compound; symmetry; system; method; remark; surface energy [J/m²]
CdZn3S2Te2; P3m1; (11-20) surface, 4.1 Å film; r²SCAN+SOC; doubtful: it includes the strain energy of another functional's geometry; 0.3
manganese iron germanide (Mn2FeGe); F-43m; (110) face, 4.0 Å film; PBEsol; -; 2.5
Ti-Cu compound TiCu4; Pnma; (001) face, 12.8 Å film; EAM (force field); -; 1.6
Mg3La3PdIn2; P-62m; (10-10) surface, 6.6 Å film; BEEF-vdW; doubtful: it includes the strain energy of another functional's geometry; 1.0
Ag2SO3(001) surface; P21/c; 14.1 Å film; PBEsol; -; 0.3
ZrNi2Sn; P63/mmc; (10-10) surface, 11.0 Å film; LDA; doubtful: it includes the strain energy of another functional's geometry; 2.4
indium aluminum arsenide (InAl2As3); Cc; (010) face, 18.5 Å film; PET-OMat-S (machine-learned potential); -; 0.6
La2YSc; R3m; (11-20) surface, 5.3 Å film; r²SCAN; -; 0.9
Ta-Mo compound Ta5Mo4; I4/mmm; (100) face, 14.5 Å film; r²SCAN; -; 3.6
Hf-Pd compound HfPd3; R-3m; (0001) face, 11.5 Å film; TM; doubtful: it includes the strain energy of another functional's geometry; 2.0
potassium mercury sulfide (KHgS); C2/m; (001) face, 14.2 Å film; r²SCAN; -; 0.2
strontium zinc oxide (SrZnO2); Pnma; (100) face, 5.8 Å film; r²SCAN; doubtful: the cells may differ in a second way, such as a distortion that only some of them made, so their differences needn't come from the stated change; 1.1
Ta-V-Mo compound Ta2VMo3; P4/mmm; (110) face, 8.9 Å film; HSE06; doubtful: it includes the strain energy of another functional's geometry; 2.9
Cs2Se; Fdd2; (010) surface, 14.4 Å film; PBEsol; -; 0.1
lithium niobium oxide (Li3NbO4); Pmn21; (110) face, 8.5 Å film; LDA; doubtful: it includes the strain energy of another functional's geometry; 0.7
ilmenite-type CaSnO3(11-20) surface; -; 11.0 Å film; MACE-MPA-0 (machine-learned potential); -; 1.1
Ag2ZrCl6; R-3; (0001) surface, 5.8 Å film; HSE06; -; 0.0
Ti-Ir-Cu compound Ti4IrCu; P4/mmm; (110) face, 8.5 Å film; r²SCAN+SOC; -; 2.2
ordered Cd0.6Zn0.4Te(100) surface; I-4m2; 6.7 Å film; HISS; doubtful: it includes the strain energy of another functional's geometry; 0.3
TiCuAl; P-6m2; (11-20) surface, 4.2 Å film; r²SCAN; -; 1.9
titanium chromium nitride (Ti3CrN4); R-3m; (11-20) face, 7.4 Å film; r²SCAN; doubtful; 2.8
barium indium telluride (BaIn2Te4); P4/nbm; (101) face, 8.1 Å film; r²SCAN; -; 0.4
Ta-Mo compound Ta3Mo; P21/m; (010) face, 4.6 Å film; r²SCAN+D3(BJ)+SOC; doubtful: it includes the strain energy of another functional's geometry; 3.2
ZrTaC2; P4/nmm; (100) surface, 8.0 Å film; vdW-DF-cx; doubtful: it includes the strain energy of another functional's geometry; 3.7
copper aluminum germanide (CuAlGe); F-43m; (110) face, 4.1 Å film; r²SCAN; -; 1.0
Pd-Al compound Pd6Al5; Immm; (001) face, 12.9 Å film; HSE06; doubtful: it includes the strain energy of another functional's geometry; 1.3
Li-Pt-Al compound Li2PtAl; F-43m; (110) face, 10.6 Å film; HSE12s; doubtful: it includes the strain energy of another functional's geometry; 1.1
tungsten titanium oxide (WTiO4); P21212; (100) face, 9.3 Å film; LDA; doubtful: it includes the strain energy of another functional's geometry; 1.6
Mn-Co compound MnCo5; P4/mmm; (110) face, 5.2 Å film; PBEsol; -; 3.1
Fe-Co-Pt-Ni compound Fe5Co2Pt2Ni; P4mm; (110) face, 7.6 Å film; MACE-MPA-0 (machine-learned potential); -; 2.1
Ba-Pb compound Ba2Pb; Pnma; (001) face, 10.6 Å film; r²SCAN+rVV10; -; 0.7
Nb2NiGe2; C2/m; (100) surface, 8.6 Å film; r²SCAN; -; 1.9